First-principles data

Q: What does ωB97M-V//r2SCAN+rVV10 give for acetic acid adsorbed on α-cristobalite SiO2(101) with 4.9 F per nm² (coverage 0.61 per nm², intact) (remark: not checked against measurements)?
A: The E_ad (negative values indicate attraction to the surface) is -0.55 eV.